Ta4N3 [No. 139], Cr atom occupying a Ta lattice site (CrTa), vacancy-ordered rock-salt structure, lowest-energy inequivalent site
functional: RPBE on r2SCAN geometries
remark: not checked against measurements
Cr impurity formation energy, referenced to bulk Cr and bulk Ta: 1.07 eV

Au [No. 225], F interstitial defect (F_i), energetically favored site, fluorine surrounded by 4 Au, supplied by HF decomposition giving off H2
functional: RPBE on rescaled r2SCAN geometries
remark: not checked against measurements
dissolution energy neglecting zero-point vibrations: 2.88 eV
ZPE-corrected solution energy (ZPE from r2SCAN): 2.83 eV

RuSi [No. 221], Cd atom occupying a Ru lattice site (CdRu), rich limits from the elemental reference phases or the onset of spontaneous vacancy formation, neglecting secondary compound phases
functional: RPBE on r2SCAN geometries
remark: not checked against measurements; may not be converged with the cell's size
dissolution energy of Cd from bulk Cd (Ru-rich): 3.95 eV
dissolution energy of Cd from bulk Cd (Si-rich): 3.48 eV

RhSi [No. 62], S at a vacancy trap on the Rh sublattice, S neighbouring 4 Si and 1 Rh, vacancy creation included, S from H2S precursor giving off H2, Rh removed to its elemental phase
functional: PBEsol on rescaled r2SCAN geometries
remark: not checked against measurements
dissolution energy neglecting zero-point vibrations: 3.18 eV
ZPE-corrected solution energy (ZPE from r2SCAN): 3.10 eV

Ti5Si3 [No. 193], Sb atom occupying a Si lattice site (SbSi)
functional: DFT-r2SCAN
remark: not checked against measurements
Sb impurity formation energy, referenced to bulk Sb and bulk Si: 0.94 eV

Ru2Al3 [I4/mmm], Ta on Ru's site, rich limits set by the pure elements or spontaneous vacancies, ignoring other compounds
functional: RPBE on r2SCAN geometries
remark: not checked against measurements
dissolution energy of Ta from bulk Ta (Ru-rich): 1.70 eV
dissolution energy of Ta from bulk Ta (Al-rich): 0.02 eV

W2C [No. 162], Cr interstitial defect (Cr_i)
functional: RPBE on r2SCAN geometries
remark: not checked against measurements
Cr defect formation energy (reference: elemental bulk Cr): 4.12 eV

added Ti atom in a-Al3O3N, q = +3, E_F = E_g/2 above the VBM, average of the lowest-energy sites of all cells
functional: DD-PBE0 on r2SCAN geometries
remark: not checked against measurements; a learned potential made the glass; the glass settled further in some cells
solution energy relative to a free Ti atom: -5.34 eV

WN [No. 221], B interstitial defect (B_i), energetically favored site, boron surrounded by 6 W, supplied by B2H6 decomposition giving off H2
functional: r2SCAN+rVV10 on rescaled r2SCAN geometries
remark: not checked against measurements
dissolution energy neglecting zero-point vibrations: -0.25 eV
ZPE-corrected solution energy (ZPE from r2SCAN): -0.55 eV

Mo2C [No. 60], N interstitial defect (N_i), energetically most favorable site, N supplied by NH3 precursor, H2 given off
functional: RPBE on rescaled r2SCAN geometries
remark: not checked against measurements; the lowest interstitial has a host atom off its site, which may take a high barrier to reach; in the undisturbed crystal it would dissolve less, bind to vacancies more strongly and perhaps move faster
dissolution energy neglecting zero-point vibrations: 1.92 eV
ZPE-corrected solution energy (ZPE from r2SCAN): 1.51 eV

TiC [No. 225], N interstitial defect (N_i), lowest-energy site, N referenced to gas-phase N2
functional: RPBE on rescaled r2SCAN geometries
remark: not checked against measurements; the lowest interstitial has a host atom off its site, which may take a high barrier to reach; in the undisturbed crystal it would dissolve less, bind to vacancies much more strongly and perhaps move faster
dissolution energy neglecting zero-point vibrations: 1.41 eV
ZPE-corrected solution energy (ZPE from r2SCAN): 1.44 eV

AuAl2 [No. 225], Sc atom occupying an Al lattice site (ScAl)
functional: optB86b-vdW on r2SCAN geometries
remark: not checked against measurements
Sc impurity formation energy, referenced to bulk Sc and bulk Al: -0.16 eV